Simulation summary

RaUSi2O8 in Cmcm / DFT-r2SCAN / convex hull distance ΔE_hull 0.0 meV/atom / cohesive energy Ec 6.47 eV/atom / calculated density 5.89 g/cc / ΔHf (incl. SOC) -3.234 eV/atom